First-principles data

cubic Na2Rh [Fm-3m, cubic], P = 3 GPa by SCAN -> density of states within about 0.2 eV of the Fermi level 1.353 states/eV per atom, mean Fermi velocity 1.231 10⁵ m/s, spin polarisation near the Fermi level -86.69 %, largest spin moment on one atom 0.807 μB
trigonal AlB2P3 [P3m1, trigonal], under uniaxial strain of +0.75% in the [0001] direction by OFR2 -> calculated band gap 0.30 eV